## cobalt metal [Fm3̄m, No. 225], Oᵢ migration, spin-polarized, FM order
r²SCAN on rescaled RPBE geometries results
remark: the same calculation in RPBE missed its lab check on diffusivities; this functional tends to overestimate metals' moments
3D migration energy barrier Em without zero-point correction: 1.27 eV
activation energy for three-dimensional migration including RPBE zero-point energy: 1.26 eV

## molybdenum [Im3̄m, No. 229], Clᵢ migration
RPBE on rescaled r²SCAN geometries results
remark: not checked against measurements
3D migration energy barrier Em without zero-point correction: 0.13 eV
energy barrier to diffusion in 3D with zero-point vibrational energy from r2SCAN: 0.11 eV

## Ni [Fm-3m], Cl migration by the interstitial mechanism, ferromagnetic
r²SCAN on rescaled RPBE geometries results
remark: not checked against measurements; this functional tends to overestimate metals' moments
3D migration energy barrier Em without zero-point correction: 0.33 eV
activation energy for three-dimensional migration including RPBE zero-point energy: 0.32 eV

## tantalum heminitride [P3̄1m, No. 162], Oᵢ migration
PBEsol on rescaled r²SCAN geometries results
remark: not checked against measurements
3D migration energy barrier Em without zero-point correction: 2.17 eV
energy barrier to diffusion in 3D with zero-point vibrational energy from r2SCAN: 2.18 eV

## dititanium nitride [P4₂/mnm, No. 136], Fᵢ migration
r²SCAN+rVV10 on rescaled r²SCAN geometries results
remark: not checked against measurements
3D migration energy barrier Em without zero-point correction: 2.28 eV
energy barrier to diffusion in 3D with zero-point vibrational energy from r2SCAN: 2.30 eV

## ZrSi2 [Cmcm], H migration by the interstitial mechanism
r²SCAN results
remark: not checked against measurements
3D migration energy barrier Em without zero-point correction: 0.66 eV
ZPE-corrected migration barrier for 3D diffusion: 0.64 eV

## ruthenium monoaluminide [Pm3̄m, No. 221], Clᵢ migration
PBEsol on rescaled r²SCAN geometries results
remark: not checked against measurements; the small cell strains the saddle, raising its energy
3D migration energy barrier Em without zero-point correction: 1.40 eV
energy barrier to diffusion in 3D with zero-point vibrational energy from r2SCAN: 1.38 eV

## metallic silver [Fm3̄m, No. 225], Oᵢ migration
r²SCAN+rVV10 on rescaled r²SCAN geometries results
remark: the same calculation in r2SCAN missed its lab check on diffusivities
3D migration energy barrier Em without zero-point correction: 0.54 eV
energy barrier to diffusion in 3D with zero-point vibrational energy from r2SCAN: 0.53 eV

## nickel monoaluminide [Pm3̄m, No. 221], Pᵢ migration
RPBE on rescaled r²SCAN geometries results
remark: not checked against measurements
3D migration energy barrier Em without zero-point correction: 0.22 eV
energy barrier to diffusion in 3D with zero-point vibrational energy from r2SCAN: 0.20 eV

## metallic rhodium [Fm3̄m, No. 225], Brᵢ migration
RPBE on rescaled r²SCAN geometries results
remark: not checked against measurements; the small cell strains the interstitial, raising its energy; the small cell strains the saddle, raising its energy
3D migration energy barrier Em without zero-point correction: 1.22 eV
energy barrier to diffusion in 3D with zero-point vibrational energy from r2SCAN: 1.21 eV

## titanium disilicide [Cmcm, No. 63], Oᵢ migration
r²SCAN+rVV10 on rescaled r²SCAN geometries results
remark: not checked against measurements; reaching this path from the most stable site may cost more
3D migration energy barrier Em without zero-point correction: 1.12 eV
energy barrier to diffusion in 3D with zero-point vibrational energy from r2SCAN: 1.10 eV

## TaN [P-62m], H migration by the interstitial mechanism
RPBE on rescaled r²SCAN geometries results
remark: not checked against measurements
3D migration energy barrier Em without zero-point correction: 2.83 eV
energy barrier to diffusion in 3D with zero-point vibrational energy from r2SCAN: 2.88 eV

## copper dialuminide [I4/mcm, No. 140], Arᵢ migration
r²SCAN results
remark: not checked against measurements; the small cell strains the interstitial, raising its energy; the small cell strains the saddle, raising its energy
3D migration energy barrier Em without zero-point correction: 1.97 eV
ZPE-corrected migration barrier for 3D diffusion: 1.96 eV

## nickel monosilicide [Pnma, No. 62], Bᵢ migration
r²SCAN results
remark: not checked against measurements; a lower path may have been missed
3D migration energy barrier Em without zero-point correction: 1.49 eV
ZPE-corrected migration barrier for 3D diffusion: 1.50 eV

## titanium [P6₃/mmc, No. 194], Oᵢ migration
PBEsol on rescaled r²SCAN geometries results
remark: the same calculation in r2SCAN missed its lab check on diffusivities
3D migration energy barrier Em without zero-point correction: 2.20 eV
energy barrier to diffusion in 3D with zero-point vibrational energy from r2SCAN: 2.18 eV

## scandium trialuminide [Pm3̄m, No. 221], Heᵢ migration
r²SCAN+rVV10 on rescaled r²SCAN geometries results
remark: not checked against measurements
3D migration energy barrier Em without zero-point correction: 1.04 eV
energy barrier to diffusion in 3D with zero-point vibrational energy from r2SCAN: 1.03 eV